crystal & symmetry & case & method & remark & outward displacement from the bulk site [Å] & lateral displacement from the bulk site [Å] & Bader charge [e] & shortest Ru-Ti distance [Å] & atomic magnetic moment [μB] \\
\hline
RuTi & #221 & (111) facet, 15.9 Å slab, relaxed in the 1×1 cell, cut between atomic planes 0.89 Å apart, with Ti outermost on one side and Ru on the other, on the side cut with Ti outermost, for the Ru atom 0.84 Å below the outermost atom & r2SCAN meta-GGA & r2SCAN probably overstates the clean faces' magnetism & -0.10 & 0.00 & -1.81 & 2.546 & 0.00 \\